DFT results

r2SCAN gives wurtzite-structure AlN with 16.7% of its cation sites occupied by La ((0001) film, ε_xx = ε_yy = +2%, single SQS cell (Al40La8N48)) (remark: the same calculation in r2SCAN+rVV10 missed its lab check) a piezoelectric coupling coefficient k_t^2 of 5.9 %.

r2SCAN+rVV10 gives an unsupported (-111) nanosheet comprising 10 cationic layers of m-Hf0.5Zr0.5O2 (P21/c) (alternating Hf and Zr planes, bare surfaces) (remark: this method missed its lab check) a relaxation of the metal-layer spacing d_1,2 compared with the bulk crystal (first layer on the side with the higher vacuum energy level) of 0.4 %, a relaxation of the metal-layer spacing d_2,3 compared with the bulk crystal (first layer on the side with the higher vacuum energy level) of 0.1 %, a relaxation of the metal-layer spacing d_3,4 compared with the bulk crystal (first layer on the side with the higher vacuum energy level) of 0.1 %, a relaxation of the metal-layer spacing d_4,5 compared with the bulk crystal (first layer on the side with the higher vacuum energy level) of 0.0 %, a relaxation of the metal-layer spacing d_5,6 compared with the bulk crystal (first layer on the side with the higher vacuum energy level) of 0.0 % and a relaxation of the metal-layer spacing d_6,7 compared with the bulk crystal (first layer on the side with the higher vacuum energy level) of 0.0 %.

harmonic transition-state theory on optB88-vdW//rev-vdW-DF2 predicts that the reaction IrF6* + Si* → IrF5* + SiF* on the Ir(211) surface (remark: the same calculation in rev-vdW-DF2 missed its lab check on barriers) has a log10 of the forward rate constant in s⁻¹ at 200 °C, per site at unit coverages of 9.9, a log10 of the forward rate constant in s⁻¹ at 300 °C, per site at unit coverages of 10.4, a log10 of the forward rate constant in s⁻¹ at 400 °C, per site at unit coverages of 10.8 and a log10(k_rev/s⁻¹) at 300 °C, per site at unit coverages of -13.5.

r2SCAN predicts that an O atom (bonded to 3 In and 1 Zn at 1.94 to 2.28 Å) in amorphous InGaZnO4 of low density (4.75 g/cm³) (defect-free, quenched sample 1) (remark: such values missed their lab check; a learned potential made the glass) has a ¹⁷O quadrupolar coupling constant C_Q of 3.27 MHz and an EFG tensor asymmetry of 0.76.